Computed values

When CuPd(110) on S-ended Ti2SC(0001) (211 MAX structure) is calculated with r2SCAN+rVV10, the interfacial distance is 2.06 angstrom.
We ran r2SCAN+rVV10 on Au(001) on a Li3PO4(110) substrate and found that its interfacial distance is 2.27 angstrom.
When Ni(111) on AlPO4(10−12) (berlinite structure) is calculated with r2SCAN+rVV10, the interfacial distance is 1.81 angstrom.
We ran r2SCAN+rVV10 on Fe(110) on a SrMoO4(112) substrate and found that its interfacial distance is 1.13 angstrom.